{"formula": "orthorhombic Cd2MgO4Zn", "sg": "Amm2, #38", "xc": "GGA-PBEsol", "calculated density [g/cm^3]": 5.648, "mean distance to the closest neighbouring atom [Å]": 2.034, "unit-cell edge length a [Å]": 3.374, "b-axis lattice constant [Å]": 6.731, "cell length c [Å]": 9.800, "mean interatomic distance between zinc and its 4 nearest neighbouring atoms [Å]": 1.989}
{"formula": "trigonal Pb3S2Se", "sg": "P-3m1, #164", "case": "(11-20) surface plane, slab thickness = 8.4 Å", "xc": "GGA-PBEsol", "surface energy σ [J m-2]": 0.36}